{"compound": "rock-salt InP", "method": "a calculation of the electrons' pair interaction (RPA screening on LDA's bands, with Morel-Anderson retardation)", "Coulomb pseudopotential μ* for a phonon energy of 25 meV": 0.13}
{"compound": "Zr3Li2N4", "space_group": "R-3m", "method": "a calculation of the electrons' pair interaction (RPA screening on LDA's bands, with Morel-Anderson retardation)", "Coulomb pseudopotential μ* for a phonon energy of 25 meV": 0.11}
{"compound": "Zr2H3S2", "space_group": "R3m", "method": "a calculation of the electrons' pair interaction (RPA screening on LDA's bands, with Morel-Anderson retardation)", "Coulomb pseudopotential μ* for a phonon energy of 25 meV": 0.20}